HSE06-D3(BJ)//r2SCAN+rVV10 predicts that the reaction O-H* + B2H6 → O-BH2* + BH3* + H2 (with further changes of bonds) on methylated amorphous SiO2 (a model of SiOCH), with 2.8 Si-CH3 and 1.4 OH per nm² (1.45 nm² cell) (remark: r2SCAN+rVV10 missed its lab check on barriers; one patch of a glass that a learned potential made; other bonds change too; the slab may have a lower form) has an activation barrier (from the adsorbed state) of 1.18 eV and a transition-state energy (relative to the separated reactants) of 0.71 eV.
rev-vdW-DF2//r2SCAN+rVV10 predicts that the reaction O-H* + HfCl4 → O-HfCl3* + HCl (first ligand exchange) on OH-terminated α-Al2O3(0001) with a bridging-OH coverage of 15.3 per nm² (1.37 nm² cell) (remark: r2SCAN+rVV10 missed its lab check on barriers) has an activation barrier (from the adsorbed state) of 1.01 eV and a transition-state energy (relative to the separated reactants) of -1.34 eV.
ωB97M-V//r2SCAN+rVV10 with a CCSD(T) cluster correction gives the etch step (*Si)2(*SiH)SiF + HF(g) + NH3(g) → (*Si)2SiF2 + *SiH2 + NH3(g) (HF breaking the Si-Si dimer bond, with NH3 as the proton's relay) on silicon (100)-(2×1) with a single hydrogen on each dimer atom (1.18 nm² cell) (remark: r2SCAN+rVV10 missed its lab check on barriers; a higher saddle may lie on the way; the saddle covers only a later part of the step) an activation barrier (from the adsorbed state) of 0.54 eV and a transition-state energy (relative to the separated reactants) of -0.32 eV.
HSE06-D3(BJ)//r2SCAN+rVV10 predicts that the reaction H2O(g) → OH* + H* (dissociative adsorption; OH goes to the Si atom and H to the Ge atom) at neighbouring atoms of two dimers in one row (bare Si and bare Ge) on 2×1 reconstruction of the clean Si(001) surface (2.36 nm² cell) (remark: r2SCAN+rVV10 missed its lab check on barriers; the adsorbed state is at another site; the path was followed in a higher electronic state) has an activation barrier (from the adsorbed state) of 0.63 eV.
rev-vdW-DF2//r2SCAN+rVV10 gives the reaction O-H* + HfCl4 → O-HfCl3* + HCl on hydroxylated monoclinic HfO2(-111) slab with a terminal OH density of 2.3 nm⁻² and a bridging OH density of 2.3 nm⁻² (1.31 nm² cell) (remark: r2SCAN+rVV10 missed its lab check on barriers; the saddle may be that of another motion) an activation barrier (from the adsorbed state) of 0.52 eV, a transition-state energy (relative to the separated reactants) of -1.96 eV and a largest barrier from a minimum on the path itself of 0.54 eV.
ωB97M-V//r2SCAN+rVV10 with a CCSD(T) cluster correction gives the reaction SiH2Cl2(g) → SiH2Cl* + Cl* (dissociative adsorption; SiH2Cl goes to the C atom and Cl to the Si atom) at the two atoms of one dimer (bare Si and bare C) on Si(001)-(2×1) with all other surface sites capped by H (2.36 nm² cell) (remark: r2SCAN+rVV10 missed its lab check on barriers) an activation barrier (from the adsorbed state) of 0.19 eV, a transition-state energy (relative to the separated reactants) of -0.29 eV, a reverse barrier of 2.10 eV and an overall barrier (largest rise from any state to a later one) of 0.19 eV.
rev-vdW-DF2//r2SCAN+rVV10 predicts that the reaction O-H* + HfCp(NMe2)3 → O-Hf(NMe2)3* + CpH (HfCp(NMe2)3 = (cyclopentadienyl)tris(dimethylamido)hafnium) on β-Si3N4(0001) slab carrying 6.0 OH and 6.0 NH surface groups per nm² (1.50 nm² cell) (remark: r2SCAN+rVV10 missed its lab check on barriers; an approximate top, which may be no true saddle; the slab has a lower form) has an activation barrier (from the adsorbed state) of 1.09 eV and a transition-state energy (relative to the separated reactants) of 0.51 eV.